First-principles data

crystal & system & functional & remark & adsorption energy E_ads (negative = exothermic) [eV] \\
\hline
SiH(NMe2)3 adsorbed on α-cristobalite SiO2(101) with 4.9 Si-CH3 per nm² & adsorbed without dissociation, 0.61/nm² & RPBE-D3//r²SCAN+rVV10 & not checked against measurements & -0.63 \\